First-principles data

r²SCAN gives Fe$_{3}$Mn$_{8}$Nb$_{2}$Hf$_{5}$Sc (P-6m2) an E$_{form}$ of -0.13 eV per atom.